Computed values

| Compound | Case | Theory | Remark | ε∞,⊥ | Electronic dielectric constant along [0001] |
|---|---|---|---|---|---|
| wurtzite ZnO with 4.17% Na on the cation sublattice compensated by V_O on 2.08% of O sites | zero pressure, one Zn46Na2O47 SQS | HSE06 | the same calculation in r2SCAN+rVV10 missed its lab check | 3.66 | 3.70 |
| wurtzite GaN with hafnium substituted on 18.8% of cation sites and a compensating cation-vacancy concentration of 6.25% of cation sites | zero pressure, one Ga36Hf9N48 SQS | LDA | the same calculation in r2SCAN+rVV10 missed its lab check | 6.10 | 6.31 |
| wurtzite AlN alloyed with Ga at 8.33% of the cation sites | zero pressure, one Al44Ga4N48 SQS | r²SCAN | the same calculation in r2SCAN+rVV10 missed its lab check | 4.26 | 4.45 |
| wurtzite AlN alloyed with Y at 16.7% of the cation sites | (0001)-oriented film at +2% biaxial strain, single Al40Y8N48 special quasirandom structure | r²SCAN | the same calculation in r2SCAN+rVV10 missed its lab check | 4.73 | 4.85 |
| wurtzite-type AlN with zinc substituted on 6.25% and tungsten on 2.08% of the cation sites | zero pressure, one Al44Zn3WN48 SQS | r²SCAN+rVV10 | this method missed its lab check | 4.44 | 4.72 |
| wurtzite AlN alloyed with Dy at 16.7% of the cation sites | zero pressure, one Al40Dy8N48 SQS | HSE06 | the same calculation in r2SCAN+rVV10 missed its lab check | 4.61 | 4.75 |
| wurtzite AlN with Ca on 8.33% of the cation sites and Hf on 8.33% of the cation sites | (0001) film at +3% biaxial strain, one quasi-random Al40Ca4Hf4N48 cell | r²SCAN | the same calculation in r2SCAN+rVV10 missed its lab check | 4.65 | 4.86 |
| wurtzite Al0.67Sc0.33N with Mg on 4.17% of the cation sites and Si on 4.17% of the cation sites | stress-free, one quasi-random Al28Sc16Si2Mg2N48 cell | HSE06 | the same calculation in r2SCAN+rVV10 missed its lab check | 4.73 | 4.96 |